HSE06 at r²SCAN's lattice run on polar orthorhombic HfO2 [Pca21], C-Si pair (C_O–Si_Hf), C1-symmetric defect at the 4-fold O site, q = +4 finished: mean C–O distance (defect C to 2 O neighbours) = 1.271 Å, mean Si–O distance (defect Si to 2 O neighbours) = 1.661 Å